gas-phase reaction GeF4 + NH3 → GeF3(NH2) + HF by PBE0-D3(BJ) (remark: not checked against measurements; the barrier from the reactants' complex may be much higher) => activation enthalpy at 298 K (one step, from separated reactants) 28.8 kJ/mol, activation entropy at 298 K and 1 bar (one step, from separated reactants) -139 J/(mol K)
the gas-phase reaction InH2Br → InH + HBr by CCSD(T)//PBE0-D3(BJ) (remark: not checked against measurements) => activation enthalpy at 298 K (one step) 174.2 kJ/mol